Computed values

| Compound | Space group | Theory | Result |
|---|---|---|---|
| Al5Au7 | No. 12 | r2SCAN | ε_1 at 633 nm -11; ε_2 at 633 nm 26 |
| MgNaKO2 | No. 15 | r2SCAN | electron band mass 0.41 m_e |
| LaBN | Cmcm | r2SCAN | average Bader volume per La atom 19.2 Å^3; average Bader volume per B atom 9.3 Å^3; average Bader volume per N atom 14.5 Å^3 |
| KYF4 | P31 | r2SCAN | elastic stiffness C11 95.4 GPa; elastic stiffness C12 36.3 GPa; elastic stiffness C13 34.3 GPa; elastic stiffness C33 94.0 GPa; elastic stiffness C44 22.4 GPa; elastic stiffness C14 4.1 GPa |
| C13H19NO | No. 9 | r2SCAN+rVV10 | N 2p orbital occupancy per atom 3.6; nitrogen 2p band centre (filled states only, valence band top at zero) -3.22 eV |
| HgCs2Po | No. 225 | r2SCAN+rVV10 | valence-band separation E_v1 − E_v2 0.06 eV |
| SrRu2Ga2B | P4/mmm | r2SCAN | average interband ε₂ between 800 and 2500 nm 18 |
| ZnMg2Y3 | No. 123 | r2SCAN | R(450 nm) 50 %; R(550 nm) 53 %; R(633 nm) 54 %; R(650 nm) 54 % |
| Cs2GaVF6 | R-3m | HSE06 | calculated smallest valence-to-conduction band separation at the same k-point 3.71 eV |
| CaBaSiO4 | No. 11 | r2SCAN | hole effective mass along b 2.5 m_e; hole effective mass along [101] 4.2 m_e; hole mass m_h at 15 degrees from [10−1] 29 m_e |
| Ga3RuHf3 | No. 63 | r2SCAN | principal EFG component V_zz at the Ru site 5.51 ×10²¹ V/m²; η_Q(Ru) 0.75; absolute value of eQV_zz/h at the ruthenium nucleus 61.3 MHz; position of the highest-frequency peak in the ruthenium NQR spectrum 16.9 MHz |
| CaRb2GeI6 | No. 225 | r2SCAN+rVV10 shifted to the HSE06 gap | static refractive index n(0) 2.09; high-frequency relative permittivity 4.36; n(589 nm) 2.22; Abbe number 11; threshold energy for direct absorption of 1 per micrometer 3.38 eV; calculated optical absorption onset relative to E_g 0.01 eV |